DFT results

When Cu4Al (P213) (r2SCAN structure) is calculated with LAK + Boltzmann transport with a constant mean free path (remark: not checked against measurements), the transverse Lorentz-force magnetoresistance Δρ/ρ (mean over three axes, B × MFP = 100 T nm) is 2.2 %, the transverse Lorentz-force magnetoresistance Δρ/ρ (mean over three axes, B × MFP = 1000 T nm) is 48 %, the longitudinal orbital MR ratio [ρ(B) − ρ(0)]/ρ(0) at Bℓ = 100 T nm, three-axis mean is 0.97 % and the longitudinal orbital MR ratio [ρ(B) − ρ(0)]/ρ(0) at Bℓ = 1000 T nm, three-axis mean is 17 %.
When In11Ni6La5 (Cmmm) (r2SCAN structure, axes c < a < b) is calculated with LAK + Boltzmann transport with a constant mean free path (remark: not checked against measurements), the transverse Lorentz-force magnetoresistance Δρ/ρ (mean over three axes, B × MFP = 100 T nm) is 3.2 %, the transverse Lorentz-force magnetoresistance Δρ/ρ (mean over three axes, B × MFP = 1000 T nm) is 77 %, the longitudinal orbital MR ratio [ρ(B) − ρ(0)]/ρ(0) at Bℓ = 100 T nm, three-axis mean is 1.5 % and the longitudinal orbital MR ratio [ρ(B) − ρ(0)]/ρ(0) at Bℓ = 1000 T nm, three-axis mean is 27 %.
When Hg3Sr (P6_3/mmc) (r2SCAN structure) is calculated with r2SCAN + Boltzmann transport with a constant mean free path (remark: not checked against measurements), the transverse Lorentz-force magnetoresistance Δρ/ρ (mean over three axes, B × MFP = 100 T nm) is 5.1 %, the transverse Lorentz-force magnetoresistance Δρ/ρ (mean over three axes, B × MFP = 1000 T nm) is 85 %, the longitudinal orbital MR ratio [ρ(B) − ρ(0)]/ρ(0) at Bℓ = 100 T nm, three-axis mean is 2.8 % and the longitudinal orbital MR ratio [ρ(B) − ρ(0)]/ρ(0) at Bℓ = 1000 T nm, three-axis mean is 38 %.
We ran LAK + Boltzmann transport with a constant mean free path on Pd2Ca5 (C2/c) (r2SCAN structure, axes b < c < a) (remark: not checked against measurements) and found that its transverse Lorentz-force magnetoresistance Δρ/ρ (mean over three axes, B × MFP = 100 T nm) is 5.0 %, its transverse Lorentz-force magnetoresistance Δρ/ρ (mean over three axes, B × MFP = 1000 T nm) is 100 %, its longitudinal orbital MR ratio [ρ(B) − ρ(0)]/ρ(0) at Bℓ = 100 T nm, three-axis mean is 2.9 % and its longitudinal orbital MR ratio [ρ(B) − ρ(0)]/ρ(0) at Bℓ = 1000 T nm, three-axis mean is 49 %.
When Cu4MgY (F-43m) (r2SCAN structure) is calculated with HSE06 + Boltzmann transport with a constant mean free path (remark: not checked against measurements), the transverse Lorentz-force magnetoresistance Δρ/ρ (mean over three axes, B × MFP = 100 T nm) is 0.96 %, the transverse Lorentz-force magnetoresistance Δρ/ρ (mean over three axes, B × MFP = 1000 T nm) is 32 %, the longitudinal orbital MR ratio [ρ(B) − ρ(0)]/ρ(0) at Bℓ = 100 T nm, three-axis mean is 0.47 % and the longitudinal orbital MR ratio [ρ(B) − ρ(0)]/ρ(0) at Bℓ = 1000 T nm, three-axis mean is 12 %.
We ran r2SCAN + Boltzmann transport with a constant mean free path on Cu3Pt9B5 (P-62m) (r2SCAN structure) (remark: not checked against measurements) and found that its transverse Lorentz-force magnetoresistance Δρ/ρ (mean over three axes, B × MFP = 100 T nm) is 1.7 %, its transverse Lorentz-force magnetoresistance Δρ/ρ (mean over three axes, B × MFP = 1000 T nm) is 62 %, its longitudinal orbital MR ratio [ρ(B) − ρ(0)]/ρ(0) at Bℓ = 100 T nm, three-axis mean is 0.70 % and its longitudinal orbital MR ratio [ρ(B) − ρ(0)]/ρ(0) at Bℓ = 1000 T nm, three-axis mean is 23 %.
When antiperovskite Sc3InN (Pm-3m) (r2SCAN structure) is calculated with HSE06 + Boltzmann transport with a constant mean free path (remark: not checked against measurements), the transverse Lorentz-force magnetoresistance Δρ/ρ (mean over three axes, B × MFP = 100 T nm) is 0.14 %, the transverse Lorentz-force magnetoresistance Δρ/ρ (mean over three axes, B × MFP = 1000 T nm) is 8.9 %, the longitudinal orbital MR ratio [ρ(B) − ρ(0)]/ρ(0) at Bℓ = 100 T nm, three-axis mean is 0.019 % and the longitudinal orbital MR ratio [ρ(B) − ρ(0)]/ρ(0) at Bℓ = 1000 T nm, three-axis mean is 0.76 %.
We ran r2SCAN with spin–orbit coupling + Boltzmann transport with a constant mean free path on LuCuAs2 (P4/nmm) (r2SCAN structure) (remark: not checked against measurements) and found that its transverse Lorentz-force magnetoresistance Δρ/ρ (mean over three axes, B × MFP = 100 T nm) is 1.7 %, its transverse Lorentz-force magnetoresistance Δρ/ρ (mean over three axes, B × MFP = 1000 T nm) is 57 %, its longitudinal orbital MR ratio [ρ(B) − ρ(0)]/ρ(0) at Bℓ = 100 T nm, three-axis mean is 0.65 % and its longitudinal orbital MR ratio [ρ(B) − ρ(0)]/ρ(0) at Bℓ = 1000 T nm, three-axis mean is 10 %.